Simulation summary

According to DFT-r2SCAN, SrS3 (Aea2) has a theoretical band-gap energy of 1.3 eV.
According to DFT-r2SCAN, ScGaN2 (Pna21) has a theoretical band-gap energy of 3.6 eV.